Computed values

Formula  Symmetry  Theory  ρ × λ (worst axis) [×10⁻¹⁶ Ω m²]
Sr2NiIrIn4  #38  DFT (r2SCAN)  28.1